Formula & Case & Method & Calculated energy band gap [eV] \\
\hline
RhPt & slab cut parallel to the (10-11) plane, about 9 Å thick ({533} on the underlying cubic axes), with Ni for the outermost Pt & HSE06 & 0.00 \\